Simulation summary

the gas-phase dissociative ionization e⁻ + VCl3(NMe2) → VCl3 + NMe2⁺ (rearranged) + 2 e⁻ by PBE0-D3(BJ)//ωB97X-D3(BJ) (remark: not checked against measurements) -> thermochemical threshold energy at 0 K 8.55 eV
the gas-phase dissociative electron attachment e⁻ + Zr(NCO)(NMe2)3 → Zr(NMe2)3 + NCO⁻ by PBE0-D3(BJ)//ωB97X-D3(BJ) (remark: not checked against measurements) -> thermochemical threshold energy at 0 K 1.97 eV
gas-phase dissociative electron attachment e⁻ + SiF3(OSiMe3) → SiF3⁻ + OSiMe3 by CCSD(T)//ωB97X-D3(BJ) (remark: not checked against measurements) -> thermochemical threshold energy at 0 K 4.01 eV
gas-phase dissociative ionization e⁻ + Y(NMe2)2(OH) → Y(NMe2)(OH)⁺ + NMe2 + 2 e⁻ by CCSD(T)//ωB97X-D3(BJ) (remark: not checked against measurements) -> thermochemical threshold energy at 0 K 8.97 eV
the gas-phase dissociative electron attachment e⁻ + SbH2(NHtBu) → SbH2⁻ + NHtBu by CCSD(T)//ωB97X-D3(BJ) (remark: not checked against measurements) -> thermochemical threshold energy at 0 K 1.03 eV
gas-phase dissociative electron attachment e⁻ + W(C2Me2)(CO)5 → W(CO)5⁻ + MeC≡CMe, C2Me2: 2-butyne by ωB97M-V//ωB97X-D3(BJ) (remark: not checked against measurements) -> thermochemical threshold energy at 0 K -0.68 eV
gas-phase dissociative electron attachment e⁻ + SeMe(NEt2) → Se(NEt2)⁻ + CH3 by B2GP-PLYP-D3(BJ)//ωB97X-D3(BJ) (remark: not checked against measurements) -> thermochemical threshold energy at 0 K 0.67 eV
gas-phase dissociative electron attachment e⁻ + InCp3 → InCp2 + Cp⁻ by PBE0-D3(BJ)//ωB97X-D3(BJ) (remark: not checked against measurements) -> thermochemical threshold energy at 0 K 0.28 eV
gas-phase dissociative ionization e⁻ + SbCl2(NHtBu) → SbCl(NHtBu) + Cl⁺ + 2 e⁻ by B2GP-PLYP-D3(BJ)//ωB97X-D3(BJ) (remark: not checked against measurements) -> thermochemical threshold energy at 0 K 16.35 eV
ion-pair channel of gas-phase Co(CO)<sub>2</sub>(NO)(py) under electron impact, e⁻ + Co(CO)<sub>2</sub>(NO)(py) → Co(CO)<sub>2</sub>(NO)⁻ + C5H5N•⁺ + e⁻, py: pyridine by PBE0-D3(BJ)//ωB97X-D3(BJ) (remark: not checked against measurements) -> thermochemical threshold energy at 0 K 8.30 eV
gas-phase dissociative ionization e⁻ + InMe2(iPr-amd) → InMe2⁺ + iPr-amd + 2 e⁻, iPr-amd: N,N'-diisopropylacetamidinato by B2GP-PLYP-D3(BJ)//ωB97X-D3(BJ) (remark: not checked against measurements) -> thermochemical threshold energy at 0 K 9.71 eV
gas-phase dissociative ionization e⁻ + Ti(OEt)2 → Ti(OEt)⁺ + OEt + 2 e⁻ by CCSD(T)//ωB97X-D3(BJ) (remark: not checked against measurements; a structure keeps a stray imaginary mode) -> thermochemical threshold energy at 0 K 11.19 eV
gas-phase dissociative electron capture by Pt(OH)(2,4-pentanedionate) yielding Pt(OH)⁻ and the neutral 2,4-pentanedionate radical, acac: acetylacetonato by B2GP-PLYP-D3(BJ)//ωB97X-D3(BJ) (remark: not checked against measurements) -> thermochemical threshold energy at 0 K 1.67 eV
gas-phase dissociative ionization e⁻ + Mo(NCMe)2 → Mo(NCMe)⁺ (rearranged) + MeCN + 2 e⁻, NCMe: acetonitrile by r2SCAN-D4//ωB97X-D3(BJ) (remark: not checked against measurements) -> thermochemical threshold energy at 0 K 7.71 eV
gas-phase dissociative ionization e⁻ + SeCl(NHtBu) → SeCl + NHtBu⁺ (rearranged) + 2 e⁻ by r2SCAN-D4//ωB97X-D3(BJ) (remark: not checked against measurements) -> thermochemical threshold energy at 0 K 7.46 eV
gas-phase dissociative ionization e⁻ + Zr(NHMe)(NMe2)3 → Zr(NHMe)(NMe2)2 + NMe2⁺ (rearranged) + 2 e⁻ by ωB97M-V//ωB97X-D3(BJ) (remark: not checked against measurements) -> thermochemical threshold energy at 0 K 9.51 eV
gas-phase dissociative electron attachment e⁻ + FeCp(CO) → Fe(CO)⁻ + Cp by CCSD(T)//ωB97X-D3(BJ) (remark: not checked against measurements; some of this molecule's thresholds have a large triples correction) -> thermochemical threshold energy at 0 K 3.20 eV
gas-phase dissociative ionization e⁻ + SiF2(NMe2) → SiF2 + NMe2⁺ (rearranged) + 2 e⁻ by PBE0-D3(BJ)//ωB97X-D3(BJ) (remark: not checked against measurements) -> thermochemical threshold energy at 0 K 8.01 eV
gas-phase dissociative ionization e⁻ + V(NtBu)H3 → VH3⁺ (rearranged) + NtBu + 2 e⁻ by r2SCAN-D4//ωB97X-D3(BJ) (remark: not checked against measurements) -> thermochemical threshold energy at 0 K 11.53 eV
the gas-phase ion-pair formation e⁻ + NbF5(NMe3) → NbF5⁻ + NMe3⁺ + e⁻ by PBE0-D3(BJ)//ωB97X-D3(BJ) (remark: not checked against measurements) -> thermochemical threshold energy at 0 K 6.96 eV
gas-phase dissociative ionization e⁻ + Y(NH2)(NEtMe)2 → Y(NH2)(NEtMe)⁺ (rearranged) + NEtMe + 2 e⁻ by B2GP-PLYP-D3(BJ)//ωB97X-D3(BJ) (remark: not checked against measurements) -> thermochemical threshold energy at 0 K 8.75 eV
gas-phase ion-pair formation e⁻ + S(OEt)2 → S(OEt)⁻ + OEt⁺ (rearranged) + e⁻ by r2SCAN-D4//ωB97X-D3(BJ) (remark: not checked against measurements) -> thermochemical threshold energy at 0 K 7.36 eV
gas-phase dissociative ionization e⁻ + SnH(OMe)3 → Sn(OMe)3 + H⁺ + 2 e⁻ by CCSD(T)//ωB97X-D3(BJ) (remark: not checked against measurements) -> thermochemical threshold energy at 0 K 16.66 eV
gas-phase dissociative electron attachment e⁻ + Nb(SiMe3)Cl4 → NbCl4⁻ + SiMe3 by r2SCAN-D4//ωB97X-D3(BJ) (remark: not checked against measurements) -> thermochemical threshold energy at 0 K -0.88 eV
gas-phase dissociative electron attachment e⁻ + P(OH)(OiPr)2 → P(OH)(OiPr)⁻ (as loosely held pieces) + OiPr by r2SCAN-D4//ωB97X-D3(BJ) (remark: not checked against measurements; a ground state's spin is unsure) -> thermochemical threshold energy at 0 K 3.07 eV
gas-phase dissociative electron attachment e⁻ + PtCl2(tmeda) → PtCl2⁻ + tmeda, tmeda: tetramethylethylenediamine by ωB97M-V//ωB97X-D3(BJ) (remark: not checked against measurements) -> thermochemical threshold energy at 0 K -0.20 eV
the gas-phase dissociative ionization e⁻ + La(OH)(OiPr)2 → La(OiPr)2⁺ + OH + 2 e⁻ by PBE0-D3(BJ)//ωB97X-D3(BJ) (remark: not checked against measurements) -> thermochemical threshold energy at 0 K 9.65 eV
the gas-phase ion-pair formation e⁻ + SF5Br → SF5⁺ + Br⁻ + e⁻ by CCSD(T)//ωB97X-D3(BJ) (remark: not checked against measurements) -> thermochemical threshold energy at 0 K 8.20 eV
the gas-phase ion-pair formation e⁻ + Y(NHMe)3 → Y(NHMe)2⁺ + NHMe⁻ + e⁻ by PBE0-D3(BJ)//ωB97X-D3(BJ) (remark: not checked against measurements) -> thermochemical threshold energy at 0 K 8.63 eV
Mg(NiPr<sub>2</sub>) + H⁺ + 2e⁻ channel in the electron ionization of gas-phase MgH(NiPr<sub>2</sub>) by B2GP-PLYP-D3(BJ)//ωB97X-D3(BJ) (remark: not checked against measurements) -> thermochemical threshold energy at 0 K 16.51 eV
gas-phase dissociative ionization e⁻ + MgPh2 → MgPh + Ph⁺ + 2 e⁻ by PBE0-D3(BJ)//ωB97X-D3(BJ) (remark: not checked against measurements) -> thermochemical threshold energy at 0 K 11.12 eV
gas-phase dissociative electron attachment e⁻ + Y(NH2)(NMe2)2 → Y(NH2)(NMe2) + NMe2⁻ by r2SCAN-D4//ωB97X-D3(BJ) (remark: not checked against measurements) -> thermochemical threshold energy at 0 K 2.93 eV